Simulation summary

Crystal, Symmetry, Case, Method, Remark, Result
GaMn₂Mo, "P4/mmm, no. 123", "(1 1 0)-oriented surface, slab thickness = 4.2 Å", WC, doubtful, magnetic moment 1.18 μB per atom
CaMnCl4, -, "Ga substituting for Mn in a sheet, 1 in 6", r2SCAN+rVV10, -, total spin magnetic moment of the cell 26 μ_B; largest atomic spin magnetic moment 4.587 μ_B
TiPd, P4/mmm, "(110) surface, 9.9 Å film", r²SCAN, -, density of states within about 0.2 eV of the Fermi energy 1.477 states/eV per atom
LiNbOsSn, F-43m, -, r2SCAN+D3(BJ)-ATM+SOC, -, average electron effective mass 0.38 mₑ